First-principles data

At the r2SCAN meta-GGA level, U2Ir2In (space group P4/mbm) (remark: doubtful) shows a formation energy of -0.62 eV per atom.
At the HSE06 hybrid DFT level, Sr2Au4AgSn3 (space group P-4m2) shows a formation energy of -0.52 eV per atom.
At the HSE06 hybrid DFT level, CoAgAl6 (space group R-3) shows a formation energy of 0.16 eV per atom.
At the PET-OMat-S (machine-learned potential) level, Mg3La3RuPd2 (space group P-62m) shows a formation energy of -0.50 eV per atom.
At the r2SCAN meta-GGA level, HgCdSTe (space group R3m) shows a formation energy of -0.36 eV per atom.
At the r2SCAN meta-GGA level, BaTa2O6 (space group C2/m) shows a formation energy of -3.24 eV per atom.
At the r2SCAN meta-GGA level, MgPd5Ag2 (space group I4/mmm) shows a formation energy of -0.27 eV per atom.
At the MS-B86bl level, ordered TaAs0.5P0.5 (space group Imm2) (ordering with Imm2 symmetry, 33% of pairs unlike) (remark: doubtful: it includes the strain energy of another functional's geometry) shows a formation energy of -0.72 eV per atom.
At the WC level, RbLiGeF6 (space group P312) (remark: doubtful: it includes the strain energy of another functional's geometry) shows a formation energy of -2.74 eV per atom.
According to rev-vdW-DF2, Ta2Al2O2BrCl7 (space group P1) has a formation energy of -1.64 eV per atom.
At the BEEF-vdW level, LaPtGaSi (space group Cmcm) shows a formation energy of -0.94 eV per atom.
At the PET-OMAD-S (machine-learned potential) level, NbRh (space group Pmma) shows a formation energy of -0.42 eV per atom.
According to DFT (PBEsol), Zn3Mg3Se2Te4 (space group Cm) has a formation energy of -0.67 eV per atom.
According to RPA@r²SCAN, NaMgAsO4 (space group I-4) (remark: doubtful: it includes the strain energy of another functional's geometry) has a formation energy of -2.19 eV per atom.
At the vdW-DF-C09 level, WCrO6 (space group P4/nmm) (remark: doubtful: it includes the strain energy of another functional's geometry) shows a formation energy of -2.01 eV per atom.
At the DFT (PBEsol) level, Ba3Lu2Se6 (space group I4/mmm) shows a formation energy of -1.89 eV per atom.